With MS2, we obtain for HTaS3 (R3m) (at 2 GPa) a theoretical bandgap energy of 0.0 eV.